First-principles data

| crystal | symmetry | system | method | theoretical widest gap near the Fermi level [eV] | theoretical gap between filled and empty levels [eV] |
|---|---|---|---|---|---|
| ordered Cd0.25Zn0.75S0.5Te0.5 | R3m | In atom occupying a Zn lattice site (InZn) (next to 1 S and 3 Te), on 1 of 12 sublattice sites | HSE | 0.541 | 0.000 |